Computed values

According to r2SCAN+rVV10, cubic La6In2ON (Fm-3m, No. 225) has an incompressibility of 72 GPa.
At the r2SCAN+rVV10 level, monoclinic Ag-Bi compound AgBi (P2_1/m, No. 11) shows an incompressibility of 75 GPa.